DFT results

r2SCAN+rVV10 gives one Kr atom in ZrSiO4 glass (static structure, most stable location in one simulation box, center-to-nearest-atom distance in undisturbed glass: 2.37 Å, shortest contact: Kr···O 2.79 Å) (remark: a learned potential made the glass) a q_Bader(Kr) of 0.02 e, a maximum atomic displacement of the glass of 0.44 angstrom and a strain energy stored in the glass of 0.28 eV. r2SCAN+rVV10 gives one Kr atom in amorphous Ga2O3 (at one cell's bottleneck, in a ring of 6 Ga and 6 O atoms, centred 1.69 Å from the nearest atom of the undisturbed glass, closest contact Kr to O 2.55 Å, at the transition state) (remark: a learned potential made the glass; bonds of the glass change) a q_Bader(Kr) of 0.01 e, a maximum atomic displacement of the glass of 1.20 angstrom, a strain energy stored in the glass of 2.92 eV and a strain energy remaining after removal of the gas of 0.56 eV. r2SCAN+rVV10 gives one Kr atom in SnO2 glass (static structure, most stable location in one simulation box, center-to-nearest-atom distance in undisturbed glass: 2 Å, shortest contact: Kr···O 2.74 Å) (remark: a learned potential made the glass; bonds of the glass change) a q_Bader(Kr) of 0.02 e, a maximum atomic displacement of the glass of 1.47 angstrom, a strain energy stored in the glass of 1.54 eV and a strain energy remaining after removal of the gas of 1.03 eV.